* hydroxylated monoclinic HfO₂(1̄11) slab with a terminal OH density of 2.3 nm⁻² and a bridging OH density of 2.3 nm⁻², reaction OH* + BuSH → SBu* + H2O (BuSH = butanethiol), cell footprint 1.31 nm², gas pressure set to 10 Pa: transition-state theory on rev-vdW-DF2//r²SCAN+rVV10 (remark: this method missed its lab check on sticking probabilities; a lower path may exist; with estimated vibrations) log10 of the net rate per site in s⁻¹ at 150 °C, ignoring competing reactions 1.5, log10 of the net rate per site in s⁻¹ at 250 °C, ignoring competing reactions 1.6, log10 of the net rate per site in s⁻¹ at 350 °C, ignoring competing reactions 1.7, log10 of the net rate per site in s⁻¹ at 450 °C, ignoring competing reactions 1.7
* bare TiN(100) surface, reaction RuO4 → RuO3* + O* at a full inhibitor layer of 1-hexyne (bound by BuCCH → C6H9* + ½ H2; 5.6 per nm²), less one molecule per cell,, cell footprint 1.78 nm², gas pressure set to 10 Pa: transition-state theory on rev-vdW-DF2//r²SCAN+rVV10 (remark: not checked against measurements; a surface atom is drawn up, over an unknown barrier; from a constrained structure, not a true saddle; its electronic state is in doubt; the adsorbed precursor is ionized, so this holds only at about one per cell; the inhibitors move aside, over an unknown barrier; the top may be a constrained point on the way into the layer; the top of the way in, as none of the reaction's own was located; with estimated vibrations) log10 of the rate constant from the adsorbed state in s⁻¹ at 250 °C 8.1
* amorphous SiO₂ with a methylated surface, used as a model of SiOCH, having 2.8 Si-CH₃ and 1.4 OH per square nanometer, reaction O-[C3H9Si]* + TiI4 → O-TiI3* + [C3H9Si]I at a full inhibitor layer of (dimethylamino)trimethylsilane (bound by SiMe3(NMe2) + H* → SiC3H9* + C2H7N; 0.7 per nm²), lateral cell area: 1.45 nm²: rev-vdW-DF2//r²SCAN+rVV10 (remark: not checked against measurements; one patch of a glass that a learned potential made; the slab may have a lower form) energy of the transition state with respect to the separated reactants 1.67 eV, activation barrier from the adsorbed state 2.22 eV, ΔE_rxn (separated reactants → adsorbed products) -0.44 eV, overall energy change of reaction from isolated reactants to isolated products -0.01 eV